Calculated properties

- aqueous conversion of [Co(NO3)3(H2O)3]⁻ (octahedral, quartet, ligand bound by 3 O) to [Co(NO3)3(H2O)]⁻ (capped trigonal prismatic, quartet, ligand bound by 6 O), balanced by liquid water; ligand, in any protonation state: nitrate: ωB97M-V/SMD//B3LYP-D4 with no outer waters (remark: not checked against measurements) ΔG°(25 °C) -11.7 kJ/mol
- aqueous conversion of [Mn(NH3)5(H2O)]³⁺ (octahedral, quintet) to [Mn(NH3)5]³⁺ (square pyramidal, quintet), balanced with H2O(l): r²SCAN-D4/SMD//B3LYP-D4 with no outer waters (remark: not checked against measurements) ΔG°(25 °C) 22.7 kJ/mol
- aqueous conversion of [Bi(C2O4)2(H2O)3]⁻ (distorted pentagonal bipyramidal, singlet, ligand bound by 4 carboxyl O) to [Bi(C2O4)2(H2O)2]⁻ (pentagonal pyramidal, singlet, ligand bound by 4 carboxyl O), balanced by liquid water; ligand, in any protonation state: oxalate: PBE0-D3(BJ)/SMD//B3LYP-D4 with no outer waters (remark: not checked against measurements) ΔG°(25 °C) -6.1 kJ/mol
- aqueous conversion of [Mn(SO4)2(H2O)4]²⁻ (octahedral, sextet, ligand bound by 2 sulfuryl O) to [Mn(SO4)2(H2O)3]²⁻ (octahedral, sextet, ligand bound by 3 sulfuryl O), balanced by liquid water; ligand, in any protonation state: sulfate: PBE0-D3(BJ)/SMD//B3LYP-D4 with no outer waters (remark: not checked against measurements) ΔG°(25 °C) 7.0 kJ/mol
- aqueous conversion of [Te(C6H6O7)(OH)2(H2O)] (distorted octahedral, singlet, ligand bound by 1 alcohol O and 2 carboxyl O, protonated at carboxyl O ×2) to [Te(C6H6O7)(OH)2] (square pyramidal, singlet, ligand bound by 1 alcohol O and 2 carboxyl O, protonated at carboxyl O ×2), balanced by liquid water; ligand, in any protonation state: citrate: LC-ωPBE-D3(BJ)/SMD//B3LYP-D4 with no outer waters (remark: not checked against measurements) ΔG°(25 °C) -21.7 kJ/mol
- aqueous conversion of [Co(NO3)(OH)(H2O)4]⁺ (octahedral, singlet, ligand bound by 1 O) to [Co(NO3)(OH)(H2O)4]⁺ (octahedral, quintet, ligand bound by 1 O), ligand, in any protonation state: nitrate: ωB97M-V/SMD//B3LYP-D4 with 12 explicit outer waters and a learned potential's vibrations (remark: not checked against measurements; unsure by about 10 kJ/mol) ΔG°(25 °C) 39.0 kJ/mol
- aqueous conversion of [Hf(C2H5O2)(OH)5]²⁻ (octahedral, singlet, ligand bound by 1 alcohol O, protonated at alcohol O) to [Hf(C2H4O2)(OH)4]²⁻ (octahedral, singlet, ligand bound by 2 alcohol O), balanced by liquid water; ligand, in any protonation state: ethylene glycol: ωB97M-V/SMD//B3LYP-D4 with no outer waters (remark: not checked against measurements) ΔG°(25 °C) -5.1 kJ/mol
- the aqueous conversion of [Ag(NO3)2(H2O)2]⁻ (roughly seesaw, singlet, ligand bound by 2 O) to [Ag(NO3)2]⁻ (linear, singlet, ligand bound by 2 O), balanced by liquid water; ligand, in any protonation state: nitrate: ωB97M-V/SMD//B3LYP-D4 with no outer waters (remark: not checked against measurements) ΔG°(25 °C) -15.8 kJ/mol
- aqueous conversion of [Mn(C2H5O7P2)(OH)(H2O)3]⁻ (octahedral, quintet, ligand bound by 2 phosphoryl O, protonated at alcohol O and phosphoryl O) to [Mn(C2H6O7P2)(OH)2(H2O)2]⁻ (octahedral, quintet, ligand bound by 2 phosphoryl O, protonated at alcohol O and phosphoryl O ×2), balanced by liquid water; ligand, in any protonation state: 1-hydroxyethane-1,1-diphosphonate: PBE0-D3(BJ)/SMD//B3LYP-D4 with no outer waters (remark: not checked against measurements) ΔG°(25 °C) 1.1 kJ/mol
- aqueous conversion of [Sc(C4H3O6)(H2O)4] (distorted capped trigonal prismatic, singlet, ligand bound by 1 alcohol O and 2 carboxyl O, protonated at alcohol O) to [Sc(C4H4O6)(OH)(H2O)3] (octahedral, singlet, ligand bound by 2 carboxyl O, protonated at alcohol O ×2), balanced by liquid water; ligand, in any protonation state: L-tartrate: r²SCAN-D4/SMD//B3LYP-D4 with no outer waters (remark: not checked against measurements) ΔG°(25 °C) 18.5 kJ/mol
- the aqueous conversion of [Cu(NH3)4(H2O)]³⁺ (square pyramidal, singlet) to [Cu(NH3)4(H2O)2]³⁺ (octahedral, triplet), balanced by liquid water: ωB97M-V/SMD//B3LYP-D4 with no outer waters (remark: not checked against measurements) ΔG°(25 °C) 23.6 kJ/mol
- aqueous conversion of [Cd(C2O4)(OH)(H2O)2]⁻ (distorted trigonal bipyramidal, singlet, ligand bound by 2 carboxyl O) to [Cd(C2O4)(OH)(H2O)]⁻ (tetrahedral, singlet, ligand bound by 2 carboxyl O), balanced by liquid water; ligand, in any protonation state: oxalate: PBE0-D3(BJ)/SMD//B3LYP-D4 with no outer waters (remark: not checked against measurements) ΔG°(25 °C) -1.2 kJ/mol
- the aqueous conversion of [Pb(C2H3N3)2(H2O)3]²⁺ (roughly square pyramidal, singlet, ligand bound by 2 ring N, protonated at ring N ×2) to [Pb(C2H3N3)2(H2O)2]²⁺ (seesaw, singlet, ligand bound by 2 ring N, protonated at ring N ×2), balanced by liquid water; ligand, in any protonation state: 1,2,4-triazole: r²SCAN-D4/SMD//B3LYP-D4 with no outer waters (remark: not checked against measurements) ΔG°(25 °C) -1.0 kJ/mol
- aqueous conversion of [TiO(C4H6O5)(H2O)4]²⁺ (distorted octahedral, singlet, ligand bound by 1 carboxyl O, protonated at alcohol O and carboxyl O ×2) to [Ti(C4H5O5)(OH)(H2O)4]²⁺ (octahedral, singlet, ligand bound by 1 alcohol O, protonated at carboxyl O ×2), balanced by liquid water; ligand, in any protonation state: L-malate: LC-ωPBE-D3(BJ)/SMD//B3LYP-D4 with no outer waters (remark: not checked against measurements) ΔG°(25 °C) -8.5 kJ/mol
- aqueous conversion of [La(C5H7O2)(OH)(H2O)4]⁺ (distorted pentagonal bipyramidal, singlet, ligand bound by 2 carbonyl O) to [La(C5H7O2)(OH)(H2O)3]⁺ (trigonal prismatic, singlet, ligand bound by 2 carbonyl O), balanced by liquid water; ligand, in any protonation state: acetylacetonate: ωB97M-V/SMD//B3LYP-D4 with no outer waters (remark: not checked against measurements) ΔG°(25 °C) 3.6 kJ/mol
- the aqueous conversion of [CrF3(H2O)2]⁻ (square pyramidal, quintet) to [CrF3(H2O)]⁻ (square planar, quintet), balanced by liquid water: ωB97M-V/SMD//B3LYP-D4 with no outer waters (remark: not checked against measurements) ΔG°(25 °C) -4.2 kJ/mol
- aqueous conversion of [WO(C2HO4)(C2O4)2(H2O)]⁻ (pentagonal bipyramidal, singlet, ligand bound by 5 carboxyl O, protonated at carboxyl O) to [WO2(C2HO4)(C2H2O4)(C2O4)]⁻ (octahedral, singlet, ligand bound by 4 carboxyl O, protonated at carboxyl O ×3), balanced by liquid water; ligand, in any protonation state: oxalate: ωB97M-V/SMD//B3LYP-D4 with 12 explicit outer waters and a learned potential's vibrations (remark: not checked against measurements; unsure by about 10 kJ/mol) ΔG°(25 °C) 17.0 kJ/mol
- aqueous conversion of [Y(C2H4NO2)2(H2O)4]⁺ (dodecahedral, singlet, ligand bound by 2 amine N and 2 carboxyl O) to [Y(C2H4NO2)(C2H5NO2)(OH)(H2O)4]⁺ (square antiprismatic, singlet, ligand bound by 1 amine N and 2 carboxyl O, protonated at amine N), balanced by liquid water; ligand, in any protonation state: glycinate: r²SCAN-D4/SMD//B3LYP-D4 with no outer waters (remark: not checked against measurements) ΔG°(25 °C) 6.9 kJ/mol
- the aqueous conversion of [La(C2H5O7P2)(H2O)5] (distorted dodecahedral, singlet, ligand bound by 3 phosphoryl O, protonated at alcohol O and phosphoryl O) to [La(C2H5O7P2)(H2O)6] (dodecahedral, singlet, ligand bound by 2 phosphoryl O, protonated at alcohol O and phosphoryl O), balanced by liquid water; ligand, in any protonation state: 1-hydroxyethane-1,1-diphosphonate: r²SCAN-D4/SMD//B3LYP-D4 with no outer waters (remark: not checked against measurements) ΔG°(25 °C) 7.5 kJ/mol
- the aqueous conversion of [Ce(NCS)(H2O)7]²⁺ (dodecahedral, doublet, ligand bound by 1 N) to [Ce(NCS)(H2O)6]²⁺ (capped trigonal prismatic, doublet, ligand bound by 1 N), balanced by liquid water; ligand, in any protonation state: thiocyanate: PBE0-D3(BJ)/SMD//B3LYP-D4 with no outer waters (remark: not checked against measurements) ΔG°(25 °C) 6.5 kJ/mol
- aqueous conversion of [Ce(O2)(H2O)7]²⁺ (distorted tricapped trigonal prismatic, singlet, ligand bound by 2 O) to [Ce(O2)(H2O)5]²⁺ (pentagonal bipyramidal, singlet, ligand bound by 2 O), balanced by liquid water; ligand, in any protonation state: peroxide: PBE0-D3(BJ)/SMD//B3LYP-D4 with no outer waters (remark: not checked against measurements) ΔG°(25 °C) -1.2 kJ/mol
- the aqueous conversion of [Fe(C6H6NO6)(H2O)2] (distorted octahedral, sextet, ligand bound by 1 amine N and 3 carboxyl O) to [Fe(C6H6NO6)(H2O)3] (capped octahedral, sextet, ligand bound by 1 amine N and 3 carboxyl O), balanced by liquid water; ligand, in any protonation state: nitrilotriacetate: PBE0-D3(BJ)/SMD//B3LYP-D4 with no outer waters (remark: not checked against measurements) ΔG°(25 °C) 13.6 kJ/mol
- the aqueous conversion of [B(H3SiO4)2(OH)] (trigonal planar, singlet, ligand bound by 2 O, protonated at O ×6) to [B(H3SiO4)2(OH)(H2O)] (tetrahedral, singlet, ligand bound by 2 O, protonated at O ×6), balanced by liquid water; ligand, in any protonation state: silicate: r²SCAN-D4/SMD//B3LYP-D4 with no outer waters (remark: not checked against measurements) ΔG°(25 °C) 24.5 kJ/mol
- aqueous conversion of [La(HSO4)(H2O)7]²⁺ (square antiprismatic, singlet, ligand bound by 1 sulfuryl O, protonated at sulfuryl O) to [La(HSO4)(H2O)8]²⁺ (capped square antiprismatic, singlet, ligand bound by 1 sulfuryl OH, protonated at coordinated sulfuryl O), balanced by liquid water; ligand, in any protonation state: sulfate: r²SCAN-D4/SMD//B3LYP-D4 with no outer waters (remark: not checked against measurements) ΔG°(25 °C) 15.3 kJ/mol
- aqueous conversion of [Mn(C2H3O2)(OH)(H2O)4] (distorted octahedral, sextet, ligand bound by 1 carboxyl O) to [Mn(C2H3O2)(OH)(H2O)3] (octahedral, sextet, ligand bound by 2 carboxyl O), balanced by liquid water; ligand, in any protonation state: acetate: r²SCAN-D4/SMD//B3LYP-D4 with no outer waters (remark: not checked against measurements) ΔG°(25 °C) -8.6 kJ/mol
- aqueous conversion of [Te(PO4)(OH)5]²⁻ (octahedral, singlet, ligand bound by 1 phosphoryl O) to [TeO(HPO4)(OH)4]²⁻ (octahedral, singlet, ligand bound by 1 phosphoryl O, protonated at phosphoryl O), balanced by liquid water; ligand, in any protonation state: phosphate: r²SCAN-D4/SMD//B3LYP-D4 with no outer waters (remark: not checked against measurements) ΔG°(25 °C) -6.3 kJ/mol
- the aqueous conversion of [Ti(C5H7O2)2(H2O)2]²⁺ (octahedral, singlet, ligand bound by 4 carbonyl O) to [Ti(C5H7O2)2(H2O)3]²⁺ (capped trigonal prismatic, singlet, ligand bound by 4 carbonyl O), balanced by liquid water; ligand, in any protonation state: acetylacetonate: ωB97M-V/SMD//B3LYP-D4 with no outer waters (remark: not checked against measurements) ΔG°(25 °C) 17.9 kJ/mol
- aqueous conversion of [Hf(C7H3NO4)(OH)2(H2O)2] (pentagonal bipyramidal, singlet, ligand bound by 2 carboxyl O and 1 ring N) to [Hf(C7H3NO4)(OH)2(H2O)] (octahedral, singlet, ligand bound by 2 carboxyl O and 1 ring N), balanced by liquid water; ligand, in any protonation state: dipicolinate: LC-ωPBE-D3(BJ)/SMD//B3LYP-D4 with no outer waters (remark: not checked against measurements) ΔG°(25 °C) 16.3 kJ/mol
- the aqueous conversion of [Ce(C4H5NO4)(H2O)6]⁺ (tricapped trigonal prismatic, doublet, ligand bound by 1 amine N and 2 carboxyl O) to [Ce(C4H6NO4)(OH)(H2O)5]⁺ (square antiprismatic, doublet, ligand bound by 2 carboxyl O, protonated at amine N), balanced by liquid water; ligand, in any protonation state: iminodiacetate: r²SCAN-D4/SMD//B3LYP-D4 with no outer waters (remark: not checked against measurements; a structure keeps a stray imaginary mode; Ce's f orbital was held fixed, which can move it by several kJ/mol) ΔG°(25 °C) 20.1 kJ/mol
- aqueous conversion of [TeO(C2O4)(OH)4]²⁻ (octahedral, singlet, ligand bound by 1 carboxyl O) to [TeO2(C2O4)(OH)2]²⁻ (octahedral, singlet, ligand bound by 2 carboxyl O), balanced by liquid water; ligand, in any protonation state: oxalate: r²SCAN-D4/SMD//B3LYP-D4 with no outer waters (remark: not checked against measurements) ΔG°(25 °C) 4.4 kJ/mol
- aqueous conversion of [Ti(C6H4O2)2(OH)2]²⁻ (distorted octahedral, singlet, ligand bound by 4 phenolic O) to [TiO(C6H4O2)2]²⁻ (square pyramidal, singlet, ligand bound by 4 phenolic O), balanced by liquid water; ligand, in any protonation state: catecholate: PBE0-D3(BJ)/SMD//B3LYP-D4 with no outer waters (remark: not checked against measurements) ΔG°(25 °C) 10.5 kJ/mol
- aqueous conversion of [Sn(C3H2O4)2(H2O)2] (octahedral, singlet, ligand bound by 4 carboxyl O) to [Sn(C3H2O4)(C3H3O4)(OH)(H2O)2] (octahedral, singlet, ligand bound by 3 carboxyl O, protonated at carboxyl O), balanced by liquid water; ligand, in any protonation state: malonate: PBE0-D3(BJ)/SMD//B3LYP-D4 with no outer waters (remark: not checked against measurements) ΔG°(25 °C) 12.6 kJ/mol